formula; case; method; remark; result
a-SiO2 terminated by OSi(CH3)3 (2.1 nm⁻²) and OH (2.1 nm⁻²); "O atom (in C3H6O2; bonded to C, and to Si of the surface) of reacted EtCOOH (turned into C4H9O2 (with CH3 from the slab, on Si)), coverage = 0.69/nm2"; r2SCAN on r2SCAN+rVV10 geometries; "one small patch, and a learned potential made the glass; the surface is metastable, as it has a lower form; other products may be lower"; "net Bader charge of the oxygen atom in the ground state -1.40 e; atoms-in-molecules (AIM) charge on O with the core vacancy present and its charge counted -0.80 e; ΔN_Bader of the adsorbate (core-hole state minus ground state, overestimates charge transfer) 0.31"
OH/H-terminated Si0.5Ge0.5(100) (OH on Si and H on Ge of each dimer, alternating sides along the row); "surface O atom (bonded to Si, and to Ti of the adsorbate; level with the adsorbate-free surface's top heavy atom) beside the adsorbed product of the step O-H* + Ti(NMe2)4 → O-Ti(NMe2)3* + HNMe2, coverage = 0.82/nm2"; r2SCAN on r2SCAN+rVV10 geometries; "one random arrangement of the alloy; the product may have lower forms"; "net Bader charge of the oxygen atom in the ground state -1.48 e; atoms-in-molecules (AIM) charge on O with the core vacancy present and its charge counted -0.88 e"